DFT results

At the DFT (PBEsol) level, cubic pyrochlore calcium pyrotantalate (+1% biaxial strain in the (001) plane) shows a harmonic mean of the directional hole effective masses of 1.616 m_e, an energy relative to the unstrained structure of 2.158 meV/atom and a mean biaxial stress (tension positive) of 2.948 GPa.